Calculated properties

* Ti₃NbPt₁₂ [No. 123], V(Ti)× defect (site 1 of 2), 32 atoms per supercell, pure elements as reference: PBEsol defect formation enthalpy ΔH_f 2.83 eV
* Pd₅Sn [No. 155], Au(Pd) defect (next to 10 Pd and 2 Sn), substituted fraction x = 1/20: rMS-RPBEl DOS near E_F (about ±0.4 eV) 0.723 states/eV per atom
* infinite-layer barium cuprate: SevenNet-0 (machine-learned potential) V/N 15.6 Å3/atom
* magnesium orthovanadate (Mg₃V₂O₈) [No. 64], Cr(Mg) defect (site 1 of 2), substituted fraction x = 1/6: PBEsol (remark: doubtful: differences from other cells or methods may come from unequal k-meshes, smearings or other settings) largest single-site spin moment (m_max) 2.683 μ_B
* Sr₄In₂N [No. 141], Hf(Sr) defect (13-fold site), substituted fraction x = 1/16: HSE03 DOS near E_F (about ±0.4 eV) 0.292 states/eV per atom
* KNaGe₂As₂ (11-20) [No. 156], t_film = 7.6 Å: HSE03 electron affinity 2.43 eV
* Rh₅NiIn₆ (001) [No. 10], t_film = 13.7 Å: r2SCAN DOS near E_F (about ±0.2 eV) 0.402 states/eV per atom
* CdHg₄ZnS₆ [No. 8]: PBEsol calculated electronic gap between occupied and empty levels 0.035 eV